Simulation summary

CsCaHgCl5 (C2/c) by r²SCAN+rVV10 => mean atomic volume 32.0 Å³ per atom